## H–Si(100)(2×1) with one Si–H bond per dimer atom, band of the Si-H stretch of SiH bonded to three Si (4 modes per cell) at the reacting site before the step Si-H* + RuCp2 → Si-Ru(C5H5)* + CpH, A_cell = 1.2 nm²
rev-vdW-DF2 results
harmonic wavenumber (intensity-weighted mean): 2082 cm-1

## bare C54-TiSi2(001), reaction RuCpEt(CO)2 → Ru(C5H5)(CO)2* + Et* (RuCpEt(CO)2 = dicarbonyl(cyclopentadienyl)(ethyl)ruthenium), 1.57 nm² cell
RPBE//r2SCAN+rVV10 results
remark: not checked against measurements; other bonds change too; the slab has a lower form
reaction energy (from the separated reactants to the adsorbed products, with the surface annealed): -0.90 eV

## amorphous SiO₂ with 4.1 OH groups/nm², surface O atom (bonded to H and Si, and to Al of the adsorbate; donating an H bond to O; 0.1 Å below the adsorbate-free surface's top heavy atom) beside intact adsorbed AlHMe2, at a coverage of 0.69/nm²
PBEsol ΔSCF on r2SCAN+rVV10 geometries results
remark: its lab check passed, but had no case like this; one small patch, and a learned potential made the glass; the surface is metastable, as it has a lower form; at best metastable, as a reacted form is lower
core-level O 1s binding energy (from the vacuum level of the adsorbate-free surface, calibrated to one measured line): 538.82 eV
core-level O 1s binding-energy shift (relative to the substrate's own line): 0.66 eV

## gas-phase dissociative electron attachment e⁻ + AlMe(OSiMe3) → Al(OSiMe3) + CH3⁻
B2GP-PLYP-D3(BJ)//ωB97X-D3(BJ) results
remark: not checked against measurements
thermochemical threshold energy at 0 K: 1.39 eV